DFT results

Within r2SCAN+D4, Bi3Se4 (R-3m) is found to have a maximum directional plasma frequency ω_p,max of 3.51 eV, a resistivity–MFP product of 31.4 10⁻¹⁶ Ω m², a best-axis resistivity scaling figure of merit ρ_0 × λ of 24.9 10⁻¹⁶ Ω m² and a ρ × λ (worst-case axis) of 65.5 10⁻¹⁶ Ω m².